{"formula": "aqueous [RuF6]²⁻", "case": "octahedral, triplet", "xc": "B3LYP-D4/C-PCM with 12 explicit outer waters", "⟨d(Ru–F)⟩ [Å]": 1.938, "number of solute–H···OH₂ hydrogen bonds to the outer waters": 0.00, "number of H-bonds accepted by the solute from the outer waters": 6}
{"formula": "aqueous [RuF4(H2O)2]", "case": "octahedral, triplet", "xc": "B3LYP-D4/C-PCM with 12 explicit outer waters", "⟨d(Ru–F)⟩ [Å]": 1.928, "mean ruthenium–oxygen distance for inner-sphere water ligands [Å]": 1.999, "number of solute–H···OH₂ hydrogen bonds to the outer waters": 4, "number of H-bonds accepted by the solute from the outer waters": 4}